Computed values

compound  case  method  remark  Voronoi spin population of the atom [electrons]  atomic d spin population ρ_d (PAW sphere) [electrons]
baddeleyite-type HfO2  Sn incorporated on the Hf sublattice complexed with C incorporated on the O sublattice, charge -1, spin 1/2, on the O site with 4 Hf at a mean 2.20 Å, about C1 symmetry, nucleus: Hf with 6 O at 2.06 to 2.27 Å and 1 C at 2.28 Å, 2.28 Å from the atom with the most spin  DFT-HSE06  this charge is never the stable one  -0.001  -0.003